{"compound": "AgInSe₄Zn₂", "space_group": "No. 31", "method": "r²SCAN+rVV10", "theoretical band gap [eV]": 1.03}
{"compound": "C₂Ca", "space_group": "No. 139", "method": "DFT-HSE06", "theoretical band gap [eV]": 2.61}
{"compound": "Na8CeZr3O12", "space_group": "C2", "method": "DFT-HSE06", "theoretical band gap [eV]": 4.75}
{"compound": "AlCaSn₅", "space_group": "No. 123", "method": "DFT-r2SCAN", "theoretical band gap [eV]": 0.00}
{"compound": "Si₃Ta₄", "space_group": "No. 127", "method": "DFT-r2SCAN", "theoretical band gap [eV]": 0.00}
{"compound": "F₄NiPd", "space_group": "No. 14", "method": "DFT-r2SCAN", "theoretical band gap [eV]": 1.65}
{"compound": "KO₆RuSrTi", "space_group": "No. 216", "method": "r²SCAN+U", "theoretical band gap [eV]": 0.00}
{"compound": "Ga₂O₆Ru", "space_group": "No. 136", "method": "DFT-r2SCAN", "theoretical band gap [eV]": 0.00}